Simulation summary

two-layer stack of CdI₂-type ZnBr₂ atop HfSe₂ in antiparallel AbC AcB order, sites lettered from the bottom, anions in capitals, strained to a common lattice by optB86b-vdW (remark: not checked against measurements) => VBM relative to the vacuum level above -5.513 eV, EC − E_vac,top -5.011 eV